Q: What does transition-state theory on CCSD(T)//PBE0-D3(BJ) give for the gas-phase reaction TeEt2 + NH3 → TeEt(NH2) + C2H6 (remark: not checked against measurements; the barrier from the reactants' complex may be much higher)?
A: The log10 of the effective first-order rate constant in s⁻¹ for 100 Pa of coreactant at 200 °C is -29.5, the log10 of the effective first-order rate constant in s⁻¹ for 100 Pa of coreactant at 300 °C is -23.8 and the log10 of the effective first-order rate constant in s⁻¹ for 100 Pa of coreactant at 400 °C is -19.8.

Q: What does DFT (r2SCAN) give for a Ga atom (bonded to 5 O; to 4 O without the defect; 2.51 Å from the defect) at interstitial H (charge -1; as a hydroxyl; nearest metals Ga at 2.5 Å, Ga at 2.5 Å, Ga at 2.6 Å, Ga at 2.7 Å and Ga at 2.7 Å) in amorphous Ga2O3 (remark: not checked against measurements; a learned potential made the glass; metals trap two of the electrons, and in HSE06 such forms are almost never as stable as charge +1; includes a lasting rearrangement of the glass; without the cell's charged background, about 0.2 eV higher per unit of positive charge; with the core hole its sign may differ)?
A: The Ga 1s binding energy shift without final-state effects, relative to the Ga average in the defect-free film is 0.58 eV and the initial-state Ga 1s core-level shift (CLS) from the same atom's binding energy in the pristine structure is 0.00 eV.

Task: estimate the HSE06+rVV10 on r2SCAN+rVV10 geometries result for one Mg atom on free-standing monolayer h-BN with a 21.8° tilt boundary of pentagons and heptagons, with B-B bonds (remark: the same calculation in r2SCAN+rVV10 missed its lab check).
Answer: Eb at the lowest-energy site, relative to the free atom (positive = bound) 0.23 eV, ETS − E_free atom for penetration through the sheet 4.63 eV, energy at the most stable site relative to an adatom on the pristine sheet -0.07 eV and saddle-point energy for permeation through the sheet, relative to an adatom on the pristine sheet 4.80 eV

Q: What does r2SCAN-D4//ωB97X-D3(BJ) give for the gas-phase ion-pair formation e⁻ + Sn(allyl)2 → Sn(allyl)⁺ + allyl⁻ + e⁻ (remark: not checked against measurements)?
A: The reaction threshold energy from thermochemistry at 0 K is 7.71 eV.

Task: estimate the DFT (r2SCAN) result for the 13 O atoms (those within 4 Å of the defect) at an O vacancy holding one H (charge -1; as H on metal; the missing O was bonded to 2 In and 2 Zn; nearest metals Zn at 1.9 Å, In at 1.9 Å, Zn at 2.3 Å, In at 2.6 Å and Zn at 3.7 Å) in amorphous In-Ga-Zn oxide (In:Ga:Zn = 2:1:3) (remark: not checked against measurements; a learned potential made the glass; it may ionize in a larger cell; metals trap two of the electrons, and in HSE06 such forms are almost never as stable as charge +1; without the cell's charged background, about 0.2 eV higher per unit of positive charge).
Answer: average initial-state O 1s core-level binding energy shift relative to the same atoms in the defect-free structure -0.10 eV

Q: What does PBE0-D3(BJ)//ωB97X-D3(BJ) give for gaseous Ru(dmbd)(CO)2 (name: dicarbonyl(2,3-dimethylbutadiene)ruthenium) (remark: not checked against measurements)?
A: The vertical ionization energy is 7.84 eV, the adiabatic ionisation energy is 6.87 eV, the vertical EA is 0.92 eV, the adiabatic electron affinity EA_ad is 1.23 eV and the VDE of the anion is 1.51 eV.

Task: estimate the r2SCAN+rVV10 result for tetragonal (P42/nmc) Hf0.5Zr0.5O2 (clamped to the polar phase's (111) plane at -3% biaxial strain, in its own lowest orientation, one quasi-random Hf16Zr16O64 cell) (remark: this method missed its lab check; the tetragonal cell is distorted, and is tetragonal only on average).
Answer: energy relative to the polar orthorhombic Pca2_1 film -19.6 meV per formula unit

Q: What does RPA@PBEsol//r2SCAN+rVV10 give for the reaction O(surface) + 2 HCl(g) → 2 Cl(surface) + H2O(g) on originally bare (0001) face of alpha-Al₂O₃ with 0.7 oxygen atoms removed per square nanometer and 2 Cl put in place of each (surface unit cell of 1.37 nm²) (remark: not checked against measurements)?
A: The coverage-averaged reaction energy, 0 → this coverage is -1.54 eV.

Q: What does transition-state theory on rev-vdW-DF2//r2SCAN+rVV10 give for MoO2Cl2 adsorbed on a full inhibitor layer of butanoic acid (bound by nPrCOOH + NH2* → C4H7O2* + NH3; 4.3 per nm²), less one molecule per cell, on a-Si₃N₄ slab terminated by NH₂ (4.3 nm⁻²) and NH (4.3 nm⁻²) (1.16 nm² surface unit cell) (remark: not checked against measurements; one patch of a glass that a learned potential made; the slab has a lower form; with estimated vibrations)?
A: The Arrhenius Ea for molecular desorption at 400 °C is 0.67 eV, the decadic logarithm of the molecular desorption rate constant in s⁻¹ at 250 °C is 11.4 and the decadic logarithm of the molecular desorption rate constant in s⁻¹ at 400 °C is 12.8.

Q: What does r2SCAN ΔSCF on r2SCAN+rVV10 geometries give for a Cl atom (bonded to 3 In of the surface) of reacted MoO2Cl2 (split into ClMoO2 (on In and O) and Cl (on In)) on bare bixbyite In2O3(111) (coverage 0.56 per nm²) (remark: its lab check passed, but had no case like this; other products may be lower)?
A: The Cl 2p3/2 binding energy (referenced to the vacuum level of the adsorbate-free surface, calibrated to one measured line) is 204.31 eV.

Task: estimate the optB86b-vdW result for a bilayer of α-In2Se3 (fourfold side down) on α-In2Se3 (fourfold side up) in AcBbA BcCaB stacking (at +4% biaxial strain, sites lettered from the bottom, anions in capitals) (remark: not checked against measurements; sensitive to the choice of valence shells).
Answer: distance from the top atomic plane of the lower layer to the bottom atomic plane of the upper layer 2.930 angstrom

Q: What does DFT (r2SCAN) give for an O atom (bonded to 1 Ga and 2 Zn; 2.81 Å from the defect) at interstitial H (charge -1; as H on metal; nearest metals Ga at 1.7 Å, Zn at 1.8 Å, Ga at 2.2 Å, Ga at 2.6 Å and In at 3.5 Å) in amorphous mixed oxide of indium, gallium and zinc in the atomic proportions 1:3:6 (remark: not checked against measurements; a learned potential made the glass; usually not the lowest form at this charge; without the cell's charged background, about 0.2 eV higher per unit of positive charge; with the core hole its sign may differ)?
A: The O 1s binding energy shift without final-state effects, relative to the O average in the defect-free film is -0.35 eV and the initial-state O 1s core-level shift (CLS) from the same atom's binding energy in the pristine structure is -0.27 eV.

Task: estimate the DFT (PBEsol) result for Σ3 (111)[11̄0] symmetric tilt grain boundary in fcc Au (remark: the same calculation in r2SCAN missed its lab check; sensitive to the k-points).
Answer: γGB 0.016 J m-2

Task: estimate the r2SCAN-D4//ωB97X-D3(BJ) result for the gas-phase ion-pair formation e⁻ + MoCp2(NH2)2 → MoCp2(NH2)⁺ + NH2⁻ + e⁻ (remark: not checked against measurements).
Answer: reaction threshold energy from thermochemistry at 0 K 6.66 eV

Q: What does r2SCAN-D4//PBE0-D3(BJ) give for the gas-phase reaction [Ti(vinyl)4]2 → 2 Ti(vinyl)4 (remark: not checked against measurements)?
A: The enthalpy change of dissociation at 298 K is 30.1 kJ/mol.

Q: What does DFT (PBEsol) give for Pca2_1 HfO₂:(Gd,Ce) with 6.25% Gd and 3.12% Ce on the cation sublattice and 1.56% charge-compensating V_O on the O sublattice (0 GPa, Hf₂₉Gd₂CeO₆₃ quasirandom supercell, single configuration, single domain, 1-axis on the long axis, 3-axis on the polarization vector as defined from cubic fluorite) (remark: not checked against measurements)?
A: The e33 is -1.28 C m⁻², the e31 is -1.25 C m⁻², the e32 is -1.37 C m⁻², the e15 is -0.15 C m⁻² and the e24 is 0.66 C m⁻².

Task: estimate the LAK ΔSCF on r2SCAN geometries result for an O atom (neighbours Zn at 1.93 Å (which has 4 O), Zn at 2.04 Å (4 O), Zn at 2.10 Å (3 O), In at 2.14 Å (5 O); 2.95 Å from the defect) at an O vacancy holding two H (charge 0; as two H on metals; the missing O was bonded to 3 Zn; nearest metals Zn at 1.6 Å, Zn at 2.1 Å, Zn at 2.3 Å, Zn at 3.1 Å and In at 3.7 Å) in non-crystalline InGaZnO₄ formed by cooling at 270 kelvin per picosecond (remark: not checked against measurements; a learned potential made the glass).
Answer: ΔEB(O 1s) with respect to the pristine-film O average 0.55 eV

Q: What does RPBE on rescaled r2SCAN geometries give for Fᵢ migration in orthorhombic Ni₂Si in No. 62 (remark: not checked against measurements)?
A: The Em along [010] (no ZPE) is 0.26 eV and the diffusion barrier along [010] with r2SCAN zero-point correction is 0.25 eV.

Task: estimate the HSE06 on r2SCAN geometries result for a Zn atom (bonded to 5 O at 2.03 to 2.16 Å) in amorphous In-Zn mixed oxide with a molar In-to-Zn ratio of 5:1 (quenched structure 2, no defects) (remark: such values missed their lab check; a learned potential made the glass).
Answer: ⁶⁷Zn quadrupolar coupling constant C_Q 22.2 MHz

Task: estimate the PBE0-D3(BJ) result for the gas-phase reaction AlH2(NEtMe) → AlH2(NHMe) + C2H4 (remark: not checked against measurements).
Answer: enthalpy change of the reaction at 298 K 89.5 kJ/mol and reaction entropy change at 298 K, 1 bar 157 J/(mol K)

Q: What does RPBE//r2SCAN+rVV10 give for the reaction SiCl4(g) + H* → SiCl3* + HCl(g) (exchange with a surface group; the two bonds swap partners) at a surface Si atom on H/Si(111) (1.15 nm² surface cell) (remark: not checked against measurements)?
A: The activation energy from the adsorbed state is 3.09 eV, the E(TS) − E(separated reactants) is 3.25 eV, the transition-state energy relative to the adsorbed products is 2.20 eV and the overall barrier height including desorption, max(Ej − Ei) over all states i and later states j is 3.25 eV.

Task: estimate the r2SCAN+rVV10 result for fluorine substituted on the oxygen site at the 180° domain wall on (010) in ferroelectric Pca2_1 HfO₂ (4-coordinate O site, defect at (0.25, 0.25, 0.25) of the nonpolar prototype cell, charge state +1, one per 53 Å² of a wall that preserves the tetragonal pattern and polar-layer registry).
Answer: minimum F bond length at the lowest-energy domain-wall site 2.15 angstrom, F Bader charge at the energetically favored wall site -0.82 e, smallest F bond length, lower-energy domain 2.17 angstrom and q_Bader(F) in the preferred domain -0.82 e

Task: estimate the r2SCAN+rVV10//rev-vdW-DF2 result for the reaction Ru(EtCp)2(g) + 19 H2(g) → Ru(s) + 14 CH4(g) (remark: this method missed its lab check, putting depositions too far uphill).
Answer: E_elec(products) − E_elec(reactants) -15.85 eV, Gibbs reaction energy at 200 °C, all gases at 1 bar each -10.57 eV, Gibbs reaction energy at 300 °C, all gases at 1 bar each -10.04 eV and Gibbs reaction energy at 400 °C, all gases at 1 bar each -9.45 eV

Task: estimate the ωB97M-V//ωB97X-D3(BJ) result for gaseous AsO2 (name: arsenic dioxide) (remark: not checked against measurements).
Answer: adiabatic ionisation energy 10.48 eV, vertical EA 3.34 eV, adiabatic electron affinity EA_ad 3.56 eV and VDE of the anion 3.69 eV